Computed values

| compound | symmetry | system | theory | remark | result |
|---|---|---|---|---|---|
| ZrTiSe2H2Br2 | R3m, No. 160 | superlattice period 1 + 1 | r2SCAN+D3(BJ) | - | calculated band gap Eg 1.36 eV |
| HfLi2Ag2Hg | Cm, No. 8 | - | HISS | - | calculated band gap Eg 0.00 eV |
| 1T-platinum diselenide | - | - | optB88-vdW | - | formation energy -0.33 eV atom⁻¹ |
| SrPtSnSiGe | P4mm, No. 99 | superlattice period 2 + 2 | r2SCAN | - | density of states within about 0.4 eV of the Fermi energy 0.270 states/eV per atom |
| Hf4Co2NiPd | Pmm2, No. 25 | superlattice period 1 + 1 | r2SCAN | - | average distance from Pd to its 9 nearest neighbors 2.736 angstrom |
| Co4Ni4N | Pmm2 | 2 + 2 superlattice | SevenNet-l3i5 (machine-learned potential) | - | bulk modulus B0 258 GPa |
| Ru3AsP | P-3m1, No. 164 | superlattice period 2 + 2 | PET-OMAD-S (machine-learned potential) | - | elastic stiffness c44 110.5 GPa; Poisson's ratio (Hill) 0.358; longitudinal wave speed cL in a polycrystal 5.620 km/s; isotropic aggregate VS 2.645 km/s; Debye temperature from elastic wave velocities 365.7 K |
| Y2CuAgO4 | P-6m2, No. 187 | superlattice period 1 + 1 | LDA | doubtful: it includes the strain energy of another functional's geometry | formation energy -2.57 eV atom⁻¹ |